r2SCAN+rVV10 gives the (1-20) CdZn3Ge4N8 surface (P1) a surface energy of 2.0 J/m².
r2SCAN predicts that Sr2NbN3 (C2/c) has a volume of 18 Å³ per atom.
r2SCAN predicts that ScGa3S6 (R-3) has a magnetic moment of 0.0 μB per atom.
r2SCAN+rVV10 gives the (102) surface of Hf4RhCu (P4/mmm) a surface energy of 2.3 J/m².
r2SCAN predicts that Ag16PdTa15O48 (R-3) has a magnetic moment of 0.0 μB per atom.
r2SCAN+rVV10 gives BaAu2SiSe4 (I222) a formation energy of -0.8 eV per atom.
r2SCAN+rVV10 gives K3Bi2I6Br3 (P21/c) a density of 4.58 g/cm³, an energy above competing phases of 9 meV/atom and a cohesive energy of 2.62 eV/atom.
r2SCAN+rVV10 predicts that HgCd2 (I4/mmm) has a shear modulus of 14 GPa and a Young's modulus of 39 GPa.
r2SCAN+D4 predicts that RhGeTe4 (C2/m) has a volume of 26 Å³ per atom.
HSEsol gives Pb15SnTe16 (Im-3m) a density of 8.23 g/cm³ and an energy above competing phases of 2 meV/atom.
r2SCAN+rVV10 gives ordered In0.5Al0.5N (I-42d) a density of 5.58 g/cm³, an energy above competing phases of 31 meV/atom and a cohesive energy of 4.88 eV/atom.
r2SCANh predicts that NaAg7Cd16Ga8S32 (Cm) has a formation energy of -0.8 eV per atom.